Al3GaAsSb3 (space group P3m1), +2.4% uniaxial strain along [0001] | HSE06 hybrid DFT | computed smallest direct gap 0.256 eV | energy relative to the unstrained cell 5.702 meV/atom | uniaxial stress, positive in tension 2.750 GPa
RbBrF6 (space group R-3m), -1.5% biaxial strain in the (10-10) plane | DFT (PBEsol) | computed smallest direct gap 3.988 eV
Be2Si2Bi3Sb (space group C2) | HSE06 hybrid DFT | computed smallest direct gap 1.084 eV
Cd2MgS2Se (space group I-4m2), +0.8% biaxial strain in the (001) plane | TASK | computed smallest direct gap 2.916 eV